Computed values

## CaCu4Zn2 intermetallic (space group I4/mmm), (101) facet, 3.9-Å-thick slab
DFT (r2SCAN) results
E_vac − E_F: 4.33 eV

## Cs3Rb2AuBi2 intermetallic (space group R-3m)
DFT (LDA) results
formation energy from the elements: -0.53 eV/atom

## Ca2Cu3 intermetallic (space group P-3m1), (10-10) facet, 10.6-Å-thick slab
DFT (PBEsol) results
calculated energy band gap: 0.00 eV

## ZrRuCo4 (space group F-43m)
SOGGA11 results
magnetization M: 1.05 μB per atom